First-principles data

- LaNbPO in P4/nmm: HSE06 calculated band gap Eg 0.00 eV
- (10-10)-oriented Sc3NiGa3Ge2 surface in P-62m, 5.7-Å-thick slab: PBEsol calculated band gap Eg 0.00 eV
- (100)-oriented RbMgAgTe2 surface in I-4m2, 6.7-Å-thick slab: HSE06 calculated band gap Eg 1.25 eV
- Zr3In in P63/mmc, (0001) surface, 10.3 Å film: HSEsol calculated band gap Eg 0.00 eV